{"formula": "Cu2Fe3VP6O24", "sg": "P1", "xc": "r2SCAN+U", "bulk/shear modulus ratio": 2.68, "longitudinal acoustic velocity [km s⁻¹]": 7.30, "speed of sound (transverse waves) [km s⁻¹]": 3.64, "mean sound velocity vm [km s⁻¹]": 4.09, "Debye temperature θD [K]": 533, "theoretical minimum κL [W/(m·K)]": 1.6}
{"formula": "AgTi3Se6", "sg": "R-3", "xc": "r²SCAN", "remark": "metallic, and in good metals electrons carry most of the heat", "bulk/shear modulus ratio": 1.86, "longitudinal acoustic velocity [km s⁻¹]": 3.79, "speed of sound (transverse waves) [km s⁻¹]": 2.12, "mean sound velocity vm [km s⁻¹]": 2.36, "Debye temperature θD [K]": 249, "theoretical minimum κL [W/(m·K)]": 0.56}
{"formula": "Co-Ga compound Co3Ga4", "sg": "R-3m", "xc": "r²SCAN", "remark": "metallic, and in good metals electrons carry most of the heat", "bulk/shear modulus ratio": 1.86, "longitudinal acoustic velocity [km s⁻¹]": 5.39, "speed of sound (transverse waves) [km s⁻¹]": 3.02, "mean sound velocity vm [km s⁻¹]": 3.36, "Debye temperature θD [K]": 427, "theoretical minimum κL [W/(m·K)]": 1.2}
{"formula": "CoSe5 (cobalt selenide)", "sg": "P2/m", "xc": "r²SCAN", "remark": "metallic, and in good metals electrons carry most of the heat", "bulk/shear modulus ratio": 1.54, "longitudinal acoustic velocity [km s⁻¹]": 3.88, "speed of sound (transverse waves) [km s⁻¹]": 2.29, "mean sound velocity vm [km s⁻¹]": 2.54, "Debye temperature θD [K]": 273, "theoretical minimum κL [W/(m·K)]": 0.62}